compound & symmetry & method & result \\
\hline
AmF$_{10}$Rb$_{4}$ & C2/m & DFT (r2SCAN) & electron density-of-states effective mass 16 m_e; conduction band effective density of states N$_{c}$ at room temperature 1.6e+21 cm⁻³; energy of the next same-spin conduction band above the lowest conduction band 0.00 eV; energy separation to the opposite-spin conduction band minimum 0.34 eV; hole mass 36 m_e; m*$_{DOS}$,h 15 m_e \\
K$_{3}$LaO$_{3}$ & Imma & DFT (r2SCAN) & electron density-of-states effective mass 0.61 m_e; conduction band effective density of states N$_{c}$ at room temperature 1.2e+19 cm⁻³; CB1–CB2 separation 1.53 eV; hole mass 4.5 m_e; m*$_{DOS}$,h 10 m_e; effective DOS N$_{v}$ (T = 300 K) 8e+20 cm⁻³ \\